DFT results

formula & space group & system & theory & theoretical band gap [eV] \\
\hline
tetragonal HfO10Ta2W & #99 & - & DD-RSH-CAM & 4.38 \\
trigonal Ga6SSe5 & #156 & ε = +2.4% along [1-100], all other strain components zero & M11 & 5.92 \\